Simulation summary

## Fr2NaRhF6 in #225
DFT-r2SCAN results
nearest neighbours (Rh–F): 2.01 Å
nearest neighbours (Na–F): 2.43 Å
nearest neighbours (Fr–F): 3.14 Å

## Sr2(SO3)(SO4) in Cm
DFT-r2SCAN results
volume: 15 Å³ per atom

## Ba<sub>6</sub>Nb<sub>2</sub>O<sub>11</sub> in P1
DFT-r2SCAN results
bulk modulus: 87 GPa

## C<sub>16</sub>H<sub>19</sub>NO<sub>2</sub> in P2<sub>1</sub>
r2SCAN+rVV10 results
calculated least direct gap: 3.87 eV

## CsSmMnBr<sub>6</sub> in P312
r2SCAN+U+rVV10 results
electron density of states mass: 0.77 m_e
effective density of conduction states at 300 K: 1.7e+19 per cm³
distance to the next conduction band of its spin: 0.49 eV
distance to the conduction bottom of the other spin: 0.12 eV
hole mass: 7.6 m_e
hole density of states mass: 6.1 m_e

## Cu<sub>8</sub>SnS<sub>8</sub> in P-4m2
DFT-r2SCAN results
remark: metallic, and in good metals electrons carry most of the heat
bulk over shear modulus: 3.15
longitudinal sound speed: 4.97 km/s
transverse sound speed: 2.35 km/s
mean sound speed: 2.64 km/s
Debye temperature: 302 K
minimum lattice thermal conductivity: 0.79 W/(m K)

## Sr<sub>2</sub>Pd<sub>4</sub>Sb<sub>3</sub>P in P-4m2
DFT-r2SCAN results
mean Bader basin volume (Sr): 19.1 Å³
mean Bader basin volume (Pd): 21.6 Å³
mean Bader basin volume (Sb): 25.5 Å³
mean Bader basin volume (P): 21.5 Å³

## Ca<sub>3</sub>BiP in C2/c
r2SCAN+rVV10 results
hole mass (along [10−1]): 0.62 m_e
hole mass (along b): 0.67 m_e
hole mass (at 2° from [101]): 1.5 m_e

## BaCoF<sub>5</sub> in C2/m
DFT-HSE06 results
calculated band gap: 4.1 eV

## Zr<sub>5</sub>AlPb<sub>2</sub> in I4/mcm
DFT-r2SCAN results
states at the Fermi level per eV per atom of its element (Zr 4d): 1.17
states at the Fermi level per eV per atom of its element (Al 3p): 0.16
states at the Fermi level per eV per atom of its element (Pb 6s): 0.012
states at the Fermi level per eV per atom of its element (Pb 6p): 0.13

## Fe<sub>2</sub>IrO<sub>6</sub> in P4<sub>2</sub>/mnm
r2SCAN+U results
bulk modulus: 199 GPa

## BaSrPI in R3m
r2SCAN+rVV10 results
quadrupole coupling size (Sr): 26.1 MHz
highest NQR line (Sr): 4.35 MHz
field gradient Vzz (P): 1.30 ×10²¹ V/m²
field gradient's asymmetry (P): 0.00
field gradient Vzz (I): 1.57 ×10²¹ V/m²
field gradient's asymmetry (I): 0.00

## TiTcPtAl in F-43m
DFT-r2SCAN results
formation energy: -0.9 eV per atom

## YSc<sub>5</sub>Cu<sub>6</sub> in Immm
DFT-r2SCAN results
states at the Fermi level per eV per atom of its element (Y 4d): 0.79
states at the Fermi level per eV per atom of its element (Sc 3d): 0.79
states at the Fermi level per eV per atom of its element (Cu 3d): 0.098

## SrEuZn<sub>2</sub>O<sub>2</sub>S<sub>2</sub> in P3m1
DFT-r2SCAN results
shear modulus: 31.5 GPa
Young's modulus: 82.3 GPa
Poisson ratio: 0.30
density: 5.12 g/cm³
hydrostatic bulk modulus: 69.4 GPa
universal anisotropy index: 0.11

## Mg<sub>2</sub>Cu<sub>3</sub>Si in P6<sub>3</sub>/mmc
DFT-r2SCAN results
mean interband ε2 from 800 to 2500 nm: 21

## CrPt<sub>9</sub>Sn<sub>2</sub> in P4/mmm
DFT-r2SCAN results
magnetisation: 0.20 T
spin polarisation at Fermi level: 51 %

## Ca(BC<sub>4</sub>N<sub>4</sub>)<sub>2</sub>·3H<sub>2</sub>O in P-1
r2SCAN+rVV10 results
volume: 13 Å³ per atom

## PbCdIn2I6 in R3
r2SCAN+rVV10 results
calculated band gap: 1.7 eV

## Ba<sub>2</sub>Pt<sub>2</sub>Ag in Immm
DFT-r2SCAN results
formation energy: -0.7 eV per atom

## Eu<sub>3</sub>B<sub>2</sub>S<sub>6</sub> in C2/c, 151Eu Mössbauer spectrum
DFT-r2SCAN results
mean isomer shift against EuF3: -12.5 mm/s

## AgGeTeO<sub>6</sub> in C2/c
DFT-r2SCAN results
largest spin moment within a sphere: 0.48 μB
best other order less best altermagnet: -5.8 meV per magnetic atom

## RhPdPtSn in Pmmm
DFT-r2SCAN results
absorption of a small sphere in water (400 to 700 nm): 12 μm²/μm³
absorption of a small sphere in water (700 to 1350 nm): 3.0 μm²/μm³

## NaBeN in Cmce
DFT-r2SCAN results
mean Bader basin volume (Na): 8.6 Å³
mean Bader basin volume (Be): 1.8 Å³
mean Bader basin volume (N): 22.0 Å³

## Mg<sub>4</sub>AgAu in C2/m
DFT-r2SCAN results
states at Fermi level with spin-orbit coupling: 0.27 per eV per atom

## Sr<sub>2</sub>CaAmO<sub>6</sub> in P2<sub>1</sub>/c
DFT-r2SCAN results
mean Bader basin volume (Sr): 17.0 Å³
mean Bader basin volume (Ca): 11.4 Å³
mean Bader basin volume (Am): 13.4 Å³
mean Bader basin volume (O): 15.1 Å³

## indium(III) sulfide in Cmc2<sub>1</sub>
r2SCAN+rVV10 results
mean Bader charge (In): 1.39 e
mean Bader charge (S): -0.93 e

## Ca(AsF<sub>6</sub>)F in P-1
DFT-r2SCAN results
elastic constant (C44): 29.1 GPa
elastic constant (C55): 13.2 GPa
elastic constant (C66): 18.5 GPa
elastic constant (C14): -1.1 GPa
elastic constant (C15): 0.3 GPa
elastic constant (C16): -7.2 GPa

## Y2HfZn6 in P6/mmm
DFT-r2SCAN results
resistivity times mean free path along worst axis: 22.2 ×10⁻¹⁶ Ω m²
spin polarisation of current: -11 %

## U2N2S in P-3m1
DFT-r2SCAN results
wavelength (dip in reflectance): 480 nm
reflectance (dip in reflectance): 22 %

## Ca<sub>3</sub>IrAl<sub>3</sub>Ge<sub>2</sub> in P-62m
DFT-r2SCAN results
permittivity at 633 nm (ε1): 6.0
permittivity at 633 nm (ε2): 16

## MgPt<sub>5</sub>Zn<sub>4</sub> in P4/mmm
DFT-r2SCAN results
mean Bader charge (Mg): 1.62 e
mean Bader charge (Pt): -0.86 e
mean Bader charge (Zn): 0.67 e